DFT results

When trigonal Ir5Os12B17 (No. 156) is calculated with r2SCAN meta-GGA, the energy of formation is -0.24 eV per atom. We ran r2SCAN meta-GGA on tetragonal AgCrZr2 (No. 129) and found that its energy of formation is -0.04 eV per atom. When Ca2TiF6 (P-1) is calculated with r2SCAN meta-GGA, the energy of formation is -3.87 eV per atom. When tetragonal CuPt4Ru2Mn4Li (No. 123) is calculated with r2SCAN meta-GGA, the energy of formation is -0.28 eV per atom. We ran r2SCAN+rVV10 on triclinic SiAs2S5 (No. 2) and found that its energy of formation is -0.38 eV per atom. We ran r2SCAN meta-GGA on rhombohedral Ni2AcGe (No. 166) and found that its energy of formation is -0.52 eV per atom. When orthorhombic Cr2PtRb2Te4 (No. 69) is calculated with r2SCAN+rVV10, the energy of formation is -0.66 eV per atom. When monoclinic Bi4As2S3 (No. 12) is calculated with r2SCAN+rVV10, the energy of formation is -0.23 eV per atom. When monoclinic Mn3SiSe5 (No. 14) is calculated with r2SCAN+rVV10, the energy of formation is -0.73 eV per atom. When trigonal Pa2BiS6 (No. 147) is calculated with r2SCAN+rVV10, the energy of formation is -1.50 eV per atom. We ran r2SCAN+U on triclinic Ti5LiK2O12 (No. 1) and found that its energy of formation is -2.94 eV per atom. When alpha-PbMgNa2 is calculated with r2SCAN meta-GGA, the energy of formation is -0.26 eV per atom. We ran r2SCAN meta-GGA on orthorhombic MoZn2O5 (No. 19) and found that its energy of formation is -1.86 eV per atom. When monoclinic VSc2N3 (No. 12) is calculated with r2SCAN meta-GGA, the energy of formation is -1.86 eV per atom. We ran r2SCAN+rVV10 on trigonal Cu3AsP (No. 164) and found that its energy of formation is 0.01 eV per atom. We ran r2SCAN+rVV10 on monoclinic CuInO5As (No. 14) and found that its energy of formation is -1.40 eV per atom. When NaSbF6 (R-3) is calculated with r2SCAN meta-GGA, the energy of formation is -2.73 eV per atom. Measurements on NaSbF6 (Fm-3m) find a formation enthalpy of -2060 kJ/mol (298 K). We ran r2SCAN+rVV10 on monoclinic Cu2AsF (No. 4) and found that its energy of formation is -0.71 eV per atom. We ran r2SCAN meta-GGA on triclinic Au2PtO5 (No. 2) and found that its energy of formation is -0.23 eV per atom. When monoclinic ZrLa2CaSe6 (No. 14) is calculated with r2SCAN meta-GGA, the energy of formation is -2.09 eV per atom. When tetragonal Sn5Mn9Nb4TaZr (No. 82) is calculated with r2SCAN meta-GGA, the energy of formation is -0.08 eV per atom. We ran r2SCAN+rVV10 on triclinic Nb2ZrO5 (No. 2) and found that its energy of formation is -3.01 eV per atom. When trigonal SiSeF8 (No. 147) is calculated with r2SCAN+rVV10, the energy of formation is -2.63 eV per atom. We ran r2SCAN+rVV10 on orthorhombic Bi3Cu3Ni2 (No. 63) and found that its energy of formation is 0.20 eV per atom.